When a gain peak (mostly the antisymmetric deformation of CH3 bonded to Si) in the infrared difference spectrum (after less before, reacting groups only, field normal to the surface, 20 cm-1 line width) of the step SiH3CH3(g) → SiH2CH3* + H* (at the two atoms of one dimer (bare Ge and bare Ge)) on otherwise H-covered Si(001)-2×1 (2.4 nm² cell) is calculated with r2SCAN+rVV10 (remark: the product may have lower forms), the harmonic frequency is 1437 cm-1. When the gas-phase reaction SiH2(NMe2)2 → SiH(NMe2) + HNMe2 is calculated with PBE0-D3(BJ), the size of the imaginary frequency along the reaction coordinate at the transition state is 1516 cm-1, the TS Si-H bond distance (cleaving bond) is 1.615 angstrom, the TS Si-N bond distance (cleaving bond) is 1.900 angstrom and the TS N-H bond distance (bond being made) is 1.390 angstrom.